DFT results

At the MVS level, Mn3Co4Pd (P-4m2) shows a total magnetic moment per atom of 0.4 μ_B/atom.
At the DFT-PBEsol level, L12 FePt3 (Pm-3m) (remark: not the ground state) shows a total magnetic moment per atom of 1.1 μ_B/atom. In experiments on FePt3 (disordered fcc, Fm-3m), the saturation moment per atom is 1 μB (disordered by cold working, low temperature).
At the DFT-PBEsol level, MoCo3 (R-3m) shows a total magnetic moment per atom of 0.2 μ_B/atom.
According to DFT-PBEsol, Co2Pt3Ni3 (Cm) has a total magnetic moment per atom of 0.8 μ_B/atom.
At the PBEsol+SOC level, FeCo5Al4 (P4/mmm) (at 20 gigapascals) shows a total magnetic moment per atom of 0.5 μ_B/atom.
According to DFT (r2SCAN), Co3In2B2 (Cmmm) has a total magnetic moment per atom of 0.4 μ_B/atom.
At the DFT (LDA) level, Ta2VSnSe8 (P3m1) (-3% [11-20] uniaxial strain, lateral dimensions fixed) shows a total magnetic moment per atom of 0.1 μ_B/atom.
According to DFT (r2SCAN), LiOsF6 (R-3) has a total magnetic moment per atom of 0.4 μ_B/atom.